Calculated properties

Pb3CdCl8 (C222) by r2SCAN+rVV10 => formation energy -1.36 eV/atom
Ca₂Cu₄GaSi₃ (P4̄m2) by r2SCAN => volume 16.2 Å³/atom
C₁₀H₁₄ClMnN₅O₅ (P1̄) by r2SCAN+rVV10 => field gradient Vzz (Mn) -1.93 ×10²¹ V/m², field gradient's asymmetry (Mn) 0.67, quadrupole coupling size (Mn) 15.4 MHz, highest NQR line (Mn) 4.31 MHz, field gradient Vzz (Cl) 4.23 ×10²¹ V/m², field gradient's asymmetry (Cl) 0.33
Sr₂Zn₃Ga₅ (Ibam) by r2SCAN => colour CIELAB (L*) 80, colour CIELAB (a*) 1, colour CIELAB (b*) 1, colour CIELAB (C*) 1